{"compound": "WRh2Co", "space_group": "Cmcm", "method": "MS1", "density of states within about 0.2 eV of the Fermi level [states/eV per atom]": 0.828}
{"compound": "TiNi5", "space_group": "F-43m", "method": "SOGGA", "density of states within about 0.2 eV of the Fermi level [states/eV per atom]": 1.160}
{"compound": "α-TiPd", "system": "uniaxially strained by +1% along [001], zero transverse strain", "method": "SOGGA", "density of states within about 0.2 eV of the Fermi level [states/eV per atom]": 1.156, "mean Fermi velocity [10⁵ m/s]": 2.993, "energy relative to the unstrained cell [meV/atom]": 0.936, "uniaxial stress, positive in tension [GPa]": 2.652}
{"compound": "Sr2MnReO6", "space_group": "Fm-3m", "method": "LAK", "remark": "doubtful", "density of states within about 0.2 eV of the Fermi level [states/eV per atom]": 0.466, "spin polarisation near the Fermi level [%]": -27.39, "largest spin moment on one atom [μB]": 3.931}
{"compound": "As2Te3", "space_group": "R-3c", "method": "r2SCAN meta-GGA", "density of states within about 0.2 eV of the Fermi level [states/eV per atom]": 0.118}
{"compound": "UCo2Ge2", "space_group": "I4/mmm", "method": "r2SCAN meta-GGA", "density of states within about 0.2 eV of the Fermi level [states/eV per atom]": 1.100, "spin polarisation near the Fermi level [%]": 42.93, "largest spin moment on one atom [μB]": 2.245}
{"compound": "TiNb2Si2", "space_group": "P4/mbm", "system": "(001) biaxial strain, ε∥ = -2.25%, ε⊥ = 0", "method": "DFT (PBEsol)", "density of states within about 0.2 eV of the Fermi level [states/eV per atom]": 0.269, "energy relative to the unstrained cell [meV/atom]": 24.12, "mean in-plane stress, positive in tension [GPa]": -11.81}
{"compound": "6R-TaSe2", "system": "external pressure of 4.5 GPa", "method": "rVV10", "density of states within about 0.2 eV of the Fermi level [states/eV per atom]": 0.610}
{"compound": "Ca2Ni3CuSnSi", "space_group": "P3m1", "method": "r²SCAN+rVV10", "density of states within about 0.2 eV of the Fermi level [states/eV per atom]": 0.508}
{"compound": "1T''-VTe2", "method": "DFT-LDA", "density of states within about 0.2 eV of the Fermi level [states/eV per atom]": 0.607}
{"compound": "VPd2Au", "space_group": "R-3m", "method": "MS-B86bl", "density of states within about 0.2 eV of the Fermi level [states/eV per atom]": 0.853, "mean Fermi velocity [10⁵ m/s]": 4.351}
{"compound": "AuPt5", "space_group": "C2/m", "system": "external pressure of 16 GPa", "method": "AM05", "density of states within about 0.2 eV of the Fermi level [states/eV per atom]": 1.425}
{"compound": "Au2AgCo2Zn2", "space_group": "C2/m", "method": "HSE06 hybrid DFT", "remark": "doubtful: it relaxed to a cell whose proportions differ from the given one's by over 8%", "density of states within about 0.2 eV of the Fermi level [states/eV per atom]": 0.304, "spin polarisation near the Fermi level [%]": -18.35, "largest spin moment on one atom [μB]": 2.010}
{"compound": "K2TiN2", "space_group": "P-3m1", "system": "(0001) biaxial strain, ε∥ = +2.4%, ε⊥ = 0", "method": "HSE06 hybrid DFT", "density of states within about 0.2 eV of the Fermi level [states/eV per atom]": 0.377, "energy relative to the unstrained cell [meV/atom]": 12.42, "mean in-plane stress, positive in tension [GPa]": 4.256}
{"compound": "CaScMg4Cu4", "space_group": "P-1", "method": "HSE06 hybrid DFT", "density of states within about 0.2 eV of the Fermi level [states/eV per atom]": 0.467}
{"compound": "La6C2InSb", "space_group": "Fm-3m", "method": "AM05", "density of states within about 0.2 eV of the Fermi level [states/eV per atom]": 0.578}